DFT results

amorphous mixed oxide of indium, gallium and zinc in the atomic proportions 2:1:2, O atom (bonded to 2 In and 1 Zn; to 3 In and 1 Zn without the defect; 3.02 Å from the defect) at interstitial H (charge +1; as a hydroxyl; nearest metals Zn at 2.5 Å, Zn at 2.5 Å, Ga at 2.5 Å, In at 2.7 Å and In at 3.2 Å); DFT-r2SCAN (remark: such values missed their lab check; a learned potential made the glass); ¹⁷O quadrupole coupling C_Q (eQV_zz/h): 5.23 MHz; asymmetry parameter of the nuclear quadrupole interaction: 0.39